{"compound": "amorphous InGaZnO4", "system": "In atom (with a share of the trapped electrons; neighbours O at 2.17, 2.22 and 2.23 Å; nearest metal Zn at 2.58 Å; 1.42 Å from the defect) at an O vacancy holding one H (charge -1; as H on metal; the missing O was bonded to 1 In and 3 Zn; nearest metals In at 1.4 Å, Zn at 2.2 Å, Zn at 2.4 Å, Zn at 3.0 Å and In at 3.2 Å)", "method": "r2SCAN", "remark": "a learned potential made the glass; metals trap two of the electrons, and in HSE06 such forms are almost never as stable as charge +1; includes a lasting rearrangement of the glass", "number of s electrons gained within the atom's sphere on introducing the defect": 0.23}